First-principles data

According to DFT (PBEsol), orthorhombic Co3SiP5 [#31] has a formation energy of -0.60 eV per atom.
At the r²SCAN+rVV10 with independent particles and HSE06's gap, at 589 nm level, trigonal In2HfBr6 [#147] shows a birefringence at 589 nm, if that lies below the direct gap of 0.109 and a refractive index at 589 nm, if that lies below the direct gap of 2.31.
At the r²SCAN+U level, trigonal Zn2Fe(PO4)2 [#147] (remark: the magnetic order is undecided) shows a largest atomic moment of 3.54 μB, a magnetisation of 0.30 T and a lead of parallel spins over the best other order of 0.0 meV per magnetic atom.
According to r²SCAN+rVV10, tetragonal CsCuBr2 [#119] (remark: without LO-TO splitting) has a highest zone-center phonon of 154 cm⁻¹.
According to AMSET in r²SCAN with spin-orbit coupling, rhombohedral Li2SnTeO6 [#146] (temperature: 300, carriers: electrons, doping: 19) has a mobility of electrons at 300 K by AMSET of 77 cm²/(V s), a Seebeck coefficient with 10¹⁹ electrons per cm³ at 300 K by AMSET of -167 μV/K and a peak power factor with electrons at 300 K by AMSET of 3.7 μW/(cm K²).
At the HSE06 hybrid DFT level, orthorhombic AgSeF5 [#42] shows a calculated band gap of 4.69 eV.
At the r2SCAN meta-GGA level, rhombohedral K4MgCl6 [#167] shows a magnetic moment of 0.00 μB per atom.
At the HSE06 hybrid DFT level, M'-LuTaO4 [#13] shows a calculated band gap of 5.79 eV.
According to r²SCAN+rVV10, triclinic GeSiAs2O7 [#1] has a formation energy of -1.87 eV per atom.
According to r2SCAN meta-GGA, rhombohedral CsLiPb2 [#166] has a volume of 37.4 Å³ per atom.
At the DD-r²SCANH with spin-orbit coupling level, defect chalcopyrite CdGa2Te4 [I-4] shows an excess of the least direct gap over the band gap by DD-r2SCANH of 0.04 eV.
At the r²SCAN+D4 level, triclinic (HF)4(ClF) [#1] shows a formation energy of -1.39 eV per atom.